Calculations on BaSrZn2In2 (P-3m1, #164) with DFT (r2SCAN) yield a near-Fermi-level density of states (DOS, window half-width ≈ 0.2 eV) of 0.422 states/eV per atom.
Calculations on Mg3ZnTe4 (R-3m, #166) with WC yield a volume of 25.7 Å^3/atom.
Calculations on Mg2NiAg (Fm-3m, #225) with MACE-MPA-0 (machine-learned potential) (remark: without LO-TO splitting) yield an ω_max(Γ) of 250 1/cm.
Calculations on SrCaSb2O4Cl2 (Amm2, #38) with MACE-MPA-0+D3(BJ) (machine-learned potential) (remark: without LO-TO splitting) yield an ω_max(Γ) of 603 1/cm.
Calculations on NbIr2 (I4/mmm) with vdW-DF (remark: without LO-TO splitting) yield an ω_max(Γ) of 155 1/cm.
With HISS, we obtain for Ba2MgInAu4Zn4 (C2/m, #12) a near-Fermi-level density of states (DOS, window half-width ≈ 0.4 eV) of 0.354 states/eV per atom.
With DFT-PBEsol, we obtain for KTlIn2Cl4 (P2/m, #10) (remark: doubtful) an electron effective mass m* of 0.35 m0.
With hybrid DFT (HSE06), we obtain for CsBaBr3 (Pnma, #62) (fixed CsPbBr3 cell) a frequency of the lowest Γ-point optical mode (negative values denote imaginary frequencies) of 14.97 1/cm.
With PET-MAD-S 1.6 (machine-learned potential), we obtain for AuGaTe2 (I-42d, #122) (fixed AgGaTe2 cell) (remark: without LO-TO splitting) an ω_max(Γ) of 189 1/cm.
Calculations on ZrRuFeSn (F-43m, #216) with DFT-PBEsol yield a C44 of 102.6 GPa, a polycrystalline Poisson's ratio ν (Hill average) of 0.280, a longitudinal wave speed c_L in a polycrystal of 5.871 km/s, a polycrystalline shear wave velocity of 3.244 km/s and a θ_D^el of 430.9 K.
With DFT (LDA), we obtain for CsRbSrSe2O8 (R3m) a calculated band-gap energy of 3.92 eV.
Calculations on MgAg2SnSe4 (I-42m, #121) (+1% equibiaxial strain in (100), other strain components zero) with AM05 yield a strain energy of 1.630 meV/atom and a mean in-plane normal stress in the tension-positive convention of 0.981 GPa.
With PET-OMat-S (machine-learned potential), we obtain for Sc3HfCu2 (P4/mmm) a formation energy of -0.16 eV per atom.
Calculations on NiAu2Zn (P4mm, #99) with r2SCAN+rVV10 yield a formation energy of -0.10 eV per atom.
Calculations on Sr2AgZn (Fm-3m, #225) with DFT (LDA) yield a K_0 of 36 GPa.
Calculations on wolframite-type magnesium molybdate (P2/c, #13) (at 6 GPa) with DFT (r2SCAN) yield a static dielectric constant ε_0 of 13.7. As measured, MgMoO4 (C2/m) at ambient pressure has a static permittivity of 7.07 (ceramic, microwave frequency).